{"formula": "4H-SiC", "case": "complex of Cl at the C position and Ti at the Si position (Cl_C–Ti_Si), 4H polytype, charge -1, spin 1, on the quasi-cubic site of C and the quasi-cubic site of Si, about Cs symmetry, nucleus: Si with 4 C at 1.82 to 1.94 Å, 2.69 Å from the atom with the most spin, mean of 2 alike", "xc": "PBEsol on HSE06 geometries", "remark": "the isotropic part lacks core polarization", "²⁹Si a_iso [MHz]": -13.1, "A_dip(²⁹Si) (A∥ = A_iso + 2A_dip) [MHz]": -0.22}
{"formula": "polar orthorhombic (Pca21) HfO2 with Si on 3.12% of the cation sites and Sn on 3.12% of the cation sites", "case": "stress-free, one quasi-random Hf30SiSnO64 cell, uniform polarization reversal through the tetragonal structure", "xc": "HSE06 on r²SCAN+rVV10 geometries", "remark": "not checked against measurements; the tetragonal structure is distorted", "polarization reversal barrier [meV per formula unit]": 40.0}
{"formula": "a-Ta₂O₅", "case": "reaction Ta-O + H2S → Ta-SH + H-O of one molecule with one Ta-O bond, encounter complex before reaction at one typical 1.9 Å bond, first shell of attacked Ta: 6 O, of departing O: 2 Ta, angle at O 141°", "xc": "r²SCAN+rVV10", "remark": "a learned potential made the glass; other bonds change too", "d(Ta–O) between the attacked and leaving atoms [angstrom]": 1.90, "distance from the molecule-derived S to the attacked Ta site [angstrom]": 2.46, "distance between the S of the molecule and the transferred H [angstrom]": 1.37, "distance between the leaving-group oxygen and the transferring hydrogen [angstrom]": 2.91}
{"formula": "gaseous SnCl3(NHtBu)", "case": "name: (tert-butylamido)trichlorotin", "xc": "binary-encounter-Bethe (BEB) theory on G0W0 levels//ωB97X-D3(BJ)", "remark": "not checked against measurements", "total ionisation cross section σ_ion for 70 eV electrons [Å²]": 27.2, "total ionisation cross section σ_ion for 100 eV electrons [Å²]": 26.2, "total ionisation cross section σ_ion for 200 eV electrons [Å²]": 20.3, "total ionisation cross section σ_ion for 500 eV electrons [Å²]": 11.7, "total ionisation cross section σ_ion for 1000 eV electrons [Å²]": 7.03}
{"formula": "the reaction Si2H6* → SiH3SiH2* + H* on Si-terminated PtSi(011) (axes b < a < c) precovered with 5.1 F per nm²", "case": "1.58 nm² cell", "xc": "harmonic transition-state theory on RPBE//rev-vdW-DF2", "remark": "any barrier to entering the layer is left out", "log10 γ (reaction probability per gas-phase collision with the surface, no blocking by the layer, 300 °C)": -12.1}
{"formula": "amorphous Ga-Zn mixed oxide with a molar Ga-to-Zn ratio of 1:2", "case": "O atom (of a hydroxyl; neighbours Zn at 2.06 Å (which has 4 O), Zn at 2.08 Å (4 O), Zn at 2.08 Å (4 O); H at 0.968 Å; 0.97 Å from the defect) at interstitial H (charge -1; as a hydroxyl; nearest metals Zn at 2.4 Å, Zn at 2.6 Å, Zn at 2.6 Å, Zn at 2.6 Å and Zn at 2.7 Å)", "xc": "r²SCAN", "remark": "such values missed their lab check; a learned potential made the glass; metals trap two of the electrons, and in HSE06 such forms are almost never as stable as charge +1; includes a lasting rearrangement of the glass", "nuclear quadrupole coupling constant C_Q of ¹⁷O [MHz]": -6.77, "quadrupole asymmetry parameter η": 0.51}
{"formula": "Bi1 Sb1 Te3", "sg": "P2/m, no. 10", "case": "Si at the Te position (Si_Te), ordered alloy, site 2n, 1 × Sb + 2 × Bi at ⟨d⟩ = 3.04 Å", "xc": "HSE", "remark": "an unsure finite-size correction; spin-orbit coupling matters here, and is left out; this method missed its lab check", "(0/2-) thermodynamic transition level above the valence band edge [eV]": 0.24, "(0/2-) thermodynamic transition level below the conduction band edge [eV]": 0.40}
{"formula": "2H-AlN", "case": "complex of Ge at the Al position and H in an interstitial position (Ge_Al–Hᵢ), charge -1, spin 1/2, about Cs symmetry, nucleus: N with 3 Al at 1.85 to 1.89 Å and 1 Ge at 2.01 Å, 2.01 Å from the atom with the most spin, mean of 2 alike", "xc": "HSE", "remark": "this charge is never the stable one", "¹⁴N isotropic hyperfine coupling constant [MHz]": 39.5, "axial part b of the ¹⁴N hyperfine interaction (A∥ = a_iso + 2b) [MHz]": 4.68, "¹⁴N NQCC [MHz]": 1.33, "η": 0.54, "atomic spin population (Voronoi partitioning) [electrons]": 0.101, "s-projected spin magnetization within the atom's PAW sphere [electrons]": 0.013}
{"formula": "amorphous In-Ga-Zn-O (In:Ga:Zn = 2:3:1)", "case": "Ga atom (neighbours O at 1.83, 1.84 and 1.95 Å; H at 1.52 Å; nearest metal In at 3.11 Å; 1.52 Å from the defect) at an O vacancy holding two H (charge 0; as two H on metals; the missing O was bonded to 2 In and 2 Ga; nearest metals Ga at 2.2 Å, In at 2.3 Å, In at 2.4 Å, Ga at 2.5 Å and In at 3.4 Å)", "xc": "HSE06 on r²SCAN geometries", "remark": "such values missed their lab check; a learned potential made the glass; the sign means little, as η is near 1", "⁷¹Ga quadrupole coupling C_Q (eQV_zz/h) [MHz]": 29.2, "quadrupole asymmetry parameter η": 0.88}
{"formula": "amorphous Si2N2O", "case": "reaction Si-N + H2S → Si-SH + H-N of one molecule with one Si-N bond, at one 1.75 Å bond picked as typical, with the attacked Si bonded to 1 O and 3 N, and the leaving N to 3 Si at angles of 87° and 134° to the bond", "xc": "PBE0-D3(BJ) on r²SCAN+rVV10 geometries", "remark": "a learned potential made the glass", "calculated Eg(Γ) before the molecule arrives [eV]": 5.91, "calculated Eg(Γ) of the cell in the reactant complex [eV]": 5.70}
{"formula": "single Hf adatom on suspended monolayer 1H (trigonal prismatic) MoS₂ with one Mo site occupied by Re", "xc": "HSE06+rVV10 on r²SCAN+rVV10 geometries", "remark": "the same calculation in r2SCAN+rVV10 missed its lab check", "energy of the transition state for crossing the sheet, with the free atom as zero [eV]": -2.78, "energy of the penetration transition state referenced to the adatom on the pristine sheet [eV]": -0.15}
{"formula": "GaN:Be,Ge (12.5 and 12.5 cat%, respectively), layered hexagonal structure with the layers fixed flat", "case": "fully relaxed, single Ga₃₆Be₆Ge₆N₄₈ SQS", "xc": "r²SCAN+rVV10", "effective coordination number of N": 3.3, "average bond length lav of N [angstrom]": 1.881}
{"formula": "substitutional N on an O site near the amorphous Al₂O₃/amorphous InGaZn₄O₇ interface", "case": "layer: amorphous InGaZn₄O₇, distance from interface 1: 1.0 Å, bonded atoms: 1 Al + 2 Ga + 1 Zn", "xc": "TASK", "remark": "one site in one model; includes a wider rearrangement of the stack; the same calculation in HSE06 missed its lab check", "effective U for charge state +2 [eV]": 0.37, "effective U for charge state +1 [eV]": -1.16, "effective U for charge state 0 [eV]": 0.73}
{"formula": "zinc-blende GaP", "sg": "F4̄3m, no. 216", "case": "Ir at the Ga position (Ir_Ga), net magnetization 0 μB (q = +2), 1 μB (q = +1)", "xc": "HSE", "(2+/+) thermodynamic transition level above the valence band edge [eV]": 0.21, "(2+/+) thermodynamic transition level below the conduction band edge [eV]": 2.05}
{"formula": "lithium-doped Hf₀.₅Zr₀.₅O₂ in the polar Pca2_1 phase, Li on 6.25% of cation sites with compensating V_O on 4.69% of O sites", "case": "stress-free, one Hf₁₅Zr₁₅Li₂O₆₁ SQS, homogeneous ferroelectric reversal, oxygen shifting across the cation planes via the Pbcm phase", "xc": "HSE06 on r²SCAN+rVV10 geometries", "remark": "not checked against measurements; the polar phase is strongly distorted", "polarization reversal barrier [meV per formula unit]": 187.0}
{"formula": "wurtzite GaN", "sg": "P6₃mc, no. 186", "case": "complex of Ca at the Ga position and Si at the Ga position (Ca_Ga–Si_Ga), charge +1, spin 1/2, about C1 symmetry, nucleus: Ga with 4 N at 1.92 to 1.96 Å, 1.96 Å from the atom with the most spin", "xc": "PBEsol on HSE06 geometries", "remark": "the isotropic part lacks core polarization", "isotropic hyperfine parameter a(⁶⁹Ga) [MHz]": -57.1, "dipolar hyperfine coupling T(⁶⁹Ga) (A∥ = A_iso + 2T) [MHz]": 2.50}
{"formula": "clean Mo(110) surface", "case": "gain peak (mostly the C-H stretch of CH3 bonded to In and Mo) in the infrared difference spectrum (after less before, reacting groups only, field normal to the surface, 20 cm-1 line width) of the step InMe3 → InMe2* + Me*, in-plane cell area of 1.1 nm²", "xc": "r²SCAN+rVV10", "remark": "not checked against measurements; the product may have lower forms", "increase in IIR per cell, reported as one line of the same peak amplitude [km/mol]": 3.7}
{"formula": "C1 Zr1", "sg": "Fm3̄m, no. 225", "case": "vacancy-assisted Pt migration, on the Zr sublattice, in a pair with one Zr vacancy", "xc": "PBEsol on r²SCAN geometries", "remark": "not checked against measurements; a lower path may be missing; activation energies built on it missed their lab check", "migration energy for three-dimensional diffusion [eV]": 6.27, "energy of the highest solute–vacancy exchange transition state above the lowest-energy solute–vacancy pair [eV]": 4.72}
{"formula": "an O vacancy near the interface of HfO2/SiO2 on Si0.75Ge0.25(001) strained to Si", "case": "2.8 Å into the amorphous SiO2 from interface 1, the upper (001) face of Si0.75Ge0.25 against SiO2, at a site bonded to 2 Si", "xc": "r²SCAN", "remark": "one site in one model; shallow levels aren't counted", "charge state stable throughout the band gap of Si₀.₇₅Ge₀.₂₅ [e]": 0.00}
{"formula": "Si(111), with one H on each top Si atom", "case": "etch step Br2(g) → Br (on a further H) + Br (on a further Si), with the surface's Si-Si and Si-H parted, which frees HBr, with the surface's Si-H formed (the first reaction of Br2 near the Si-Si back bond of (*Si)2SiBr2; once the site has reacted with 1 HBr), 1.15 nm² cell", "xc": "RPBE//r²SCAN+rVV10", "remark": "not checked against measurements", "E_ads before reaction (negative = bound) [eV]": 0.06, "product energy with respect to the separated reactants [eV]": 0.47}
{"formula": "reaction Ru(CH2CHCH2)2(cod)* → Ru(cyclo[CCH2CH2CHCHCH2CH2CH])(CH2CHCH2)2* + H* on Ru(0001) precovered with 7.5 NH per nm²", "case": "1.59 nm² cell, cod: 1,5-cyclooctadiene", "xc": "r²SCAN+rVV10//rev-vdW-DF2", "remark": "the same calculation in rev-vdW-DF2 missed its lab check on clean surfaces' barriers; the layer has a lower arrangement that the search missed", "activation energy from the adsorbed reactant [eV]": 1.21, "transition-state energy relative to the gas-phase reactant [eV]": 0.13}
{"formula": "amorphous In-Zn oxide (In:Zn = 1:2)", "case": "O atom (neighbours Zn at 1.84 Å (which has 3 O), Zn at 1.89 Å (4 O), In at 2.02 Å (5 O); 3.56 Å from the defect) at an O vacancy (charge 0; the missing O was bonded to 1 In and 3 Zn; nearest metals Zn at 1.7 Å, In at 2.4 Å, Zn at 2.4 Å, Zn at 2.7 Å and Zn at 3.0 Å), 1 eV broadening, energy scale calibrated to ZnO's measured peak", "xc": "r²SCAN with a full core hole", "remark": "such values missed their lab check; a learned potential made the glass", "oxygen K-edge XAS onset (0.25 Mb cross-section threshold) [eV]": 531.47, "spectral centroid Ec of the oxygen K-edge absorption in the range 528 to 548 eV [eV]": 538.59, "O K-edge XAS peak position (1st of 3 peaks) [eV]": 532.9, "O K-edge absorption peak energy (2nd of 3 peaks) [eV]": 537.3, "O K-edge absorption peak energy (3rd of 3 peaks) [eV]": 540.0}
{"formula": "fluorinated (111)-oriented slab of bixbyite In₂O₃ with 3.4 × 10¹⁴ fluorine atoms per cm²", "case": "ligand transfer F* + HI → I* + HF, which hands I to a top In atom (originally bonded to 3 O and 3 F), surface area of 1.78 nm² per cell", "xc": "HSE06-D3(BJ)//r²SCAN+rVV10", "remark": "r2SCAN+rVV10 missed its lab check on barriers; the reagent may bind far more strongly at the surface's O", "activation barrier relative to the adsorbed state [eV]": 0.54, "overall barrier including desorption (largest rise from any state to a later one) [eV]": 1.03}
{"formula": "the reaction CH3CH(CH3)O* → CH3CHCH3* + O* on Si/Ti-terminated Ti5Si3(0001)", "xc": "harmonic transition-state theory on r²SCAN+rVV10//rev-vdW-DF2", "remark": "the same calculation in rev-vdW-DF2 missed its lab check on barriers; run without spin, with rev-vdW-DF2's change with spin added; the program warned about an electronic state", "log10 k_fwd (s⁻¹) at 200 °C": 6.0, "log10 k_fwd (s⁻¹) at 300 °C": 7.4, "log10 k_fwd (s⁻¹) at 400 °C": 8.4}